First-principles data

bare W(110) surface, Mo(CO)6 adsorbed on a full inhibitor layer of 1,2,4-triazole (bound by triazole → C2H3N3*; 2.7 per nm²), less one molecule per cell,, 1.48 nm² cell, gas at 10 Pa / transition-state theory on rev-vdW-DF2//r2SCAN+rVV10 (remark: not checked against measurements; with estimated vibrations) / log10 of the fractional coverage of physisorbed or chemisorbed intact molecules in equilibrium with the gas at 250 °C, not counting reactions: 0.0
clean C(100)-(2×1) surface of diamond, with symmetric dimers, after uptake of 4.0 F atoms/nm², removal of one surface atom as CF2(g), 1.01 nm² cell / rev-vdW-DF2//r2SCAN+rVV10 (remark: not checked against measurements; an upper bound; its electronic state is in doubt; r2SCAN+rVV10's magnetism here may be an artefact) / energy of removal at the most favourable site found, using surface ligands where any are needed: 8.34 eV
bare (0001) surface of α-Al$_{2}$O$_{3}$, reaction Al* + CF3COOH(g) → Al(CF3COO)* + H* (on O) at a top Al atom (originally bonded to 3 O), 1.37 nm² cell / rev-vdW-DF2//r2SCAN+rVV10 (remark: not checked against measurements) / ligand-uptake reaction energy: -2.33 eV
surface reaction SiClN(C(CH$_{3}$)(NCH$_{3}$))(CH$_{3}$)(ads) → Me-amd(ads) + SiCl(ads) on NiSi$_{2}$(111) (Si termination), Me-amd: N,N'-dimethylacetamidinate / r2SCAN+rVV10//rev-vdW-DF2 (remark: not checked against measurements) / ΔE$_{rxn}$ (species adsorbed separately): 0.25 eV
amorphous In-Ga-Zn oxide (In:Ga:Zn = 5:1:6), O atom (bonded to 2 In and 1 Ga at 1.86 to 2.22 Å), defect-free, quenched sample 1 / r2SCAN (remark: such values missed their lab check; a learned potential made the glass) / ¹⁷O quadrupole coupling C_Q (eQV_zz/h): 3.64 MHz / electric-field-gradient (EFG) asymmetry η: 0.32
elemental ruthenium (P6$_{3}$/mmc), P_Ru at a basal <a>-type edge dislocation, Burgers vector 1/3⟨11-20⟩, line along ⟨1-100⟩, glide plane (0001), one defect per 9.3 Å of line / RPBE on PBEsol geometries (remark: the same calculation in r2SCAN missed its lab check in other metals) / dislocation binding energy E$_{b}$ (E$_{b}$ > 0 means attraction): 2.06 eV
amorphous Ga-Zn-O with Ga:Zn = 1:2, Zn atom (neighbours O at 1.91, 1.99, 1.99 and 2.03 Å; nearest metal Zn at 2.78 Å; 2.46 Å from the defect) at interstitial H (charge +1; as a hydroxyl; nearest metals Zn at 2.5 Å, Zn at 2.5 Å, Zn at 2.5 Å, Zn at 2.9 Å and Ga at 2.9 Å) / LAK ΔSCF on r2SCAN geometries (remark: not checked against measurements; a learned potential made the glass; without the cell's charged background, about 0.2 eV higher per unit of positive charge) / Zn 2p chemical shift in binding energy, referenced to the average of all Zn sites in the defect-free film: 0.81 eV
non-crystalline SiO$_{2}$ with 4.1 surface OH groups per square nanometer, bis(acetylacetonato)dicarbonylruthenium adsorbed, 1.45 nm² cell / transition-state theory on optB88-vdW//r2SCAN+rVV10 (remark: not checked against measurements; one patch of a glass that a learned potential made; the slab has a lower form) / Arrhenius activation energy of molecular desorption at 250 °C: 1.46 eV / lg(k$_{des}$/s⁻¹), molecular desorption, T = 150 °C: 3.1 / lg(k$_{des}$/s⁻¹), molecular desorption, T = 250 °C: 6.4 / lg(k$_{des}$/s⁻¹), molecular desorption, T = 350 °C: 8.7 / lg(k$_{des}$/s⁻¹), molecular desorption, T = 450 °C: 10.3
MgCp2 adsorbed on bare Rh(111), coverage 1.01 per nm², intact / rev-vdW-DF2 (remark: the same calculation in r2SCAN+rVV10 missed its lab check; partly dissociated, with a bond stretched by over 18%; at best metastable, as a reacted form is lower in r2SCAN+rVV10) / E$_{ads}$ (negative for stable adsorption): -2.37 eV
bare RuAl (110) substrate, C atom (bonded to H, N and C, and to Al and Ru of the surface) of intact adsorbed pyridine, coverage 1.00 per nm² / RPBE ΔSCF on r2SCAN+rVV10 geometries (remark: not checked against measurements) / core-level C 1s binding-energy shift (relative to C bonded to H, N and C in gaseous pyridine, after adding the adsorbate-free surface's work function): -1.64 eV
amorphous In-Zn-O with In:Zn = 1:1, O atom (bonded to 2 In and 2 Zn; 3.61 Å from the defect) at interstitial H (charge +1; as a hydroxyl; nearest metals Zn at 2.2 Å, Zn at 2.3 Å, In at 2.4 Å, Zn at 2.8 Å and In at 2.9 Å) / HSE06 on r2SCAN geometries (remark: such values missed their lab check; a learned potential made the glass; the sign means little, as η is near 1) / ¹⁷O quadrupole coupling C_Q (eQV_zz/h): 1.59 MHz
O substitutional at the Se site of freestanding single-layer 1T-PtSe$_{2}$ / rev-vdW-DF2 (remark: not checked against measurements) / E$_{f}$(q = 0), O$_{2}$ gas and solid Se references: 0.20 eV